Calculated properties

| Formula | System | Functional | Remark | ⁶⁷Zn quadrupolar coupling constant C_Q [MHz] |
|---|---|---|---|---|
| amorphous InGaZnO_x (In/Ga/Zn molar ratio 1/1/2) | Zn atom (bonded to 4 O; 2.86 Å from the defect) at an O vacancy holding two H (charge +2; as one H on metal and a hydroxyl; the missing O was bonded to 1 Ga and 2 Zn; nearest metals Ga at 1.9 Å, Zn at 2.0 Å, Zn at 2.5 Å, Ga at 3.3 Å and Zn at 3.4 Å) | LAK on r2SCAN geometries | such values missed their lab check; a learned potential made the glass | -21.0 |